When a neutral Ba vacancy in C2H6BaN8O4 in C2/c (Ba-rich) is calculated with r2SCAN+rVV10, the formation energy of the unrelaxed defect is 12.22 eV and the net moment change is 2 μB.